Calculated properties

Crystal	Symmetry	Case	Functional	Remark	Maximum zone-center phonon frequency (no LO-TO splitting) [cm-1]
C7H5F2NO	P21	at 6 GPa	r2SCAN+D3(BJ)	without LO-TO splitting	3308
MgCd2Hg2Se5	I-4m2	-	PET-OMAD-S (machine-learned potential)	without LO-TO splitting	286
Hf₃ZrO₈	Amm2	(001) biaxial strain, ε = +2%	r2SCAN	without LO-TO splitting	662
HfFeAuSi2	I-4m2	-	r2SCAN	without LO-TO splitting	567